DFT results

DFT (PBEsol) gives Cu substituting for Au in SnAu₂U (R3̄m) (1-in-16 replacement) a density of states within about 0.4 eV of the Fermi level of 1.684 states/eV per atom, a spin polarisation near the Fermi level of 0.14 %, a net spin moment of the cell of 0.112 μB and a largest spin moment on one atom of 2.119 μB.

r2SCAN+SOC predicts that Ca substituting for Mg in Ba2MgAg7 (P-4m2) (1 in 4) (remark: doubtful: it includes the strain energy of another functional's geometry) has a substitution energy of -0.25 eV.

HSE06+D3(BJ) gives a 2D sheet of GaSF (R3m) (2-layer-thick film) (remark: doubtful) an ionization potential of 4.23 eV.

DFT (PBEsol) predicts that the neutral Hg self-interstitial in HgAg₂Br₂I₂ (P2) (cell size N_atoms = 28) has a largest shift of a host atom of 0.683 Å.

DFT (r2SCAN) gives a neutral Sn-on-Ge antisite defect (site 1 of 3) in SnGe₄O₉ (C2) (cell size N_atoms = 28) a mean outward shift of the defect site's first shell of neighbours of 0.135 Å and a largest shift of a host atom of 0.147 Å.

SCAN+rVV10 predicts that Lu₄AgLi₃Te₈ (P3̄m1) has a hole mass (harmonic mean over directions) of 0.268 m_e and an energy of mixing from LiLuTe2 and AgLuTe2 in the P-3m1 structure of 1.705 meV/atom.

HSE12s gives a (110) slab of AgPtZrMg (F4̄3m) (film 4.6 angstroms in thickness) a density of states within about 0.2 eV of the Fermi level of 0.749 states/eV per atom.

DFT (r2SCAN) predicts that Cs2Te3 (Cmc21) has a lattice constant a of 8.709 Å, a lattice constant b of 12.35 Å, a lattice constant c of 8.755 Å, a density of 4.577 g/cm³, a mean distance to the nearest neighbour of 3.222 Å and a mean distance from Te to its nearest neighbour of 2.797 Å.

hybrid DFT (HSE06) gives a (112̄0) slab of Zn₃Rh₄Mg (R3̄m) (film 8.5 angstroms in thickness) (remark: doubtful) a density of states within about 0.2 eV of the Fermi level of 0.456 states/eV per atom.

DFT (LDA) gives a neutral missing Se atom in AuSc₄SeS₂ (P2/m) (cell size N_atoms = 32) a density of states within about 0.4 eV of the Fermi level of 0.624 states/eV per atom.

DFT (r2SCAN) predicts that a (001) slab of AlIr₈ (I4/mmm) (film 7.7 angstroms in thickness) has a density of states within about 0.2 eV of the Fermi level of 1.166 states/eV per atom.

rVV10 predicts that a 2D sheet of SnHf₂SSe₅ (Cm) (1-layer) has a cleavage energy of 0.36 J/m².

DD-RSH-CAM predicts that Zn₂Hg₂Cd₃S₇ (R3m) has a theoretical widest gap near the Fermi level of 1.587 eV and a theoretical gap between filled and empty levels of 1.587 eV.

DFT (r2SCAN) gives a (010) slab of AlGa₂PAs₂ (Imm2) (film 11.9 angstroms in thickness) a surface energy of 0.70 J/m².

DFT (PBEsol) gives Pb substituting for Al in AlY₃N (Pm3̄m) (1-in-7 replacement) a density of states within about 0.4 eV of the Fermi level of 0.401 states/eV per atom.

DFT (PBEsol) predicts that a neutral C vacancy in Nb4MoCN4 (P3m1) (40-atom cell) has a density of states within about 0.4 eV of the Fermi level of 0.299 states/eV per atom.

BEEF-vdW gives Ca3La2 (R-3m) a density of states within about 0.2 eV of the Fermi level of 1.438 states/eV per atom.

hybrid DFT (HSE06) predicts that SrAl4Ga2 (Pmm2) has a theoretical band gap of 0.00 eV.

DFT (LDA) predicts that C substituting for N in Al₂NP (P4̄m2) (1-in-8 replacement) (remark: doubtful: it includes the strain energy of another functional's geometry) has a substitution energy of 3.27 eV.

HISS predicts that a (010) slab of Co₃Mn₂Si (Cmmm) (film 17.9 angstroms in thickness) has a theoretical band gap of 0.00 eV.

r2SCAN+SOC gives the neutral Mo self-interstitial in MoVTa₂C₂ (P3m1) (24-atom supercell, referenced to the pure elements) (remark: doubtful: it includes the strain energy of another functional's geometry) a defect formation energy of 5.91 eV.

SCAN+rVV10 predicts that Mo substituting for Si in indium pyrosilicate (Fd3̄m) (1-in-8 replacement) has a net spin moment of the cell of 2 μB and a largest spin moment on one atom of 1.627 μB.

MS0 predicts that Hg₄SSe₃ (Pmm2) has a theoretical gap between filled and empty levels of 0.000 eV.

DFT (r2SCAN) predicts that VPt4Pd2 (C2/m) has a shortest distance between two atoms of 2.682 Å.

rVV10 predicts that In substituting for Ti in MnTi₂Se₆ (C2/m) (1-in-6 replacement) has a substitution energy of 2.86 eV.

DFT (r2SCAN) predicts that Ga₄AgIr₃La₂ (P4̄m2) has a density of states within about 0.4 eV of the Fermi level of 0.664 states/eV per atom.

DFT (r2SCAN) predicts that Ga substituting for Zn (next to 4 S) in Zn₂Mg₂S₃Se (R3m) (1-in-8 replacement) has a lattice constant a of 3.979 Å, a lattice constant c of 38.80 Å, a mean distance from the doped site to its 4 nearest neighbours of 2.469 Å and a change in volume per atom of 1.339 %.

DFT (r2SCAN) gives a neutral Kr interstitial defect in ThBaK₂S₄ (P2/m) (cell size N_atoms = 32) a theoretical widest gap near the Fermi level of 2.749 eV and a theoretical gap between filled and empty levels of 2.749 eV.

r2SCAN+D3(BJ) gives Li substituting for Zn (site 4 of 6) in Zn₆S₃Se₂Te (P3m1) (1-in-18 replacement) (remark: doubtful) a net spin moment of the cell of 0.287 μB and a largest spin moment on one atom of 0.056 μB.

DFT (PBEsol) gives a (010) slab of IrCaO₄ (P2₁/c) (film 5.1 angstroms in thickness) a largest spin moment on one atom of 0.347 μB.

DFT (r2SCAN) gives a neutral missing Ni atom (site 1 of 5) in Ni₈Pt₃Fe (P2/m) (cell size N_atoms = 24) a density of states within about 0.4 eV of the Fermi level of 0.981 states/eV per atom, a spin polarisation near the Fermi level of -66.41 %, a net spin moment of the cell of 20.88 μB and a largest spin moment on one atom of 3.337 μB.

DFT (PBEsol) gives Zn₂Rh₂Ba (I4/mmm) a lowest optical phonon at the zone centre (negative if imaginary) of 29.13 cm⁻¹.